DFT results

With HISS, we obtain for a Ga DB backed by three As atoms near the In0.5Ga0.5As(110)/Al2O3 interface (1.2 Å into the In0.5Ga0.5As from interface 1, the upper (110) face of In0.5Ga0.5As against Al2O3, total charge +1, reaction: Ga-H + H on an anion → bare Ga + H2) (remark: one path at one site in one model; an end point may not be fully relaxed; not checked against measurements) an E_initial w.r.t. isolated dangling bond (q = 0) + H2(g) + hole at the In0.5Ga0.5As VB edge of -1.87 eV and an ETS relative to isolated DB⁰ + H2(g) + h⁺ at the In0.5Ga0.5As VBM of -0.43 eV.